DFT results

Within DFT (r2SCAN), Ni2Zr2Ge (#15) is found to have a bare Drude plasma energy of 2.85 eV, a lowest of the three principal unscreened plasma energies of 2.49 eV, a position of the lowest plasmon resonance of 16.63 eV, a −ε′/ε″ (633 nm) of 0.14, an absorptance averaged over the solar spectrum in the opaque limit of 42 % and a VLT (10 nm film) of 28 %.
Within DFT (r2SCAN), InGa6 (P4/nbm) is found to have an imaginary part of the dielectric constant due to interband transitions at 0.5 eV of 201, an imaginary part of the dielectric constant due to interband transitions at 0.75 eV of 158, an imaginary part of the dielectric constant due to interband transitions at 1 eV of 108, an imaginary part of the dielectric constant due to interband transitions at 1.25 eV of 99, an imaginary part of the dielectric constant due to interband transitions at 1.5 eV of 67 and an imaginary part of the dielectric constant due to interband transitions at 2 eV of 32.